Calculated properties

PBEsol + Landauer transport run on N solute at the bcc W Σ3 (110) twist boundary, interstitial site, solute coverage 2.35 atoms/nm² (remark: the same calculation in r2SCAN missed its lab check on pure metals' clean boundaries; the functionals differ widely on the added resistance; may not be converged) finished: specific resistance added to the clean boundary's = 0.030 fΩ m², specific resistance = 1.38 fΩ m², mean electron reflection probability = 55.1 %, Landauer conductance per area = 0.3980 ×10¹⁵ S/m²
r2SCAN + Landauer transport run on H at the Σ11 (332) symmetric tilt boundary about [11̄0] in fcc Cu, interstitial site, solute coverage 3.34 atoms/nm² (remark: this method missed its lab check on pure metals' clean boundaries; may not be converged) finished: specific resistance added to the clean boundary's = 0.077 fΩ m², specific resistance = 0.259 fΩ m², mean electron reflection probability = 22.5 %, Landauer conductance per area = 0.8697 ×10¹⁵ S/m²
PBEsol with spin–orbit coupling + Landauer transport run on Mo-decorated Σ3(112)/[11̄0] STGB in fcc-Ir, taking the place of iridium atoms, 5.52 solute atoms per square nanometre (remark: the same calculation in r2SCAN missed its lab check on pure metals' clean boundaries; the solute hardly binds there; the solute's site lies off the boundary plane; may not be converged) finished: specific resistance added to the clean boundary's = 0.223 fΩ m², specific resistance = 0.824 fΩ m², mean electron reflection probability = 61.1 %, Landauer conductance per area = 0.7410 ×10¹⁵ S/m²
r2SCAN + Landauer transport run on Ag-decorated Σ3(112)/[11̄0] STGB in fcc-Rh, taking the place of rhodium atoms, 5.65 solute atoms per square nanometre (remark: this method missed its lab check on pure metals' clean boundaries; the solute changed the boundary's structure; may not be converged) finished: specific resistance added to the clean boundary's = 0.175 fΩ m², specific resistance = 0.543 fΩ m², mean electron reflection probability = 55.7 %, Landauer conductance per area = 1.026 ×10¹⁵ S/m²